We ran ωB97M(2) with measured sublimation enthalpies on WCl₆(g) + 3/2 CH₃OH(g) → W(s) + 3/2 CO(g) + 6 HCl(g) (remark: the same calculation in ωB97M-V missed its lab check) and found that its heat of reaction at 298 K (ΔH) is 1.73 eV.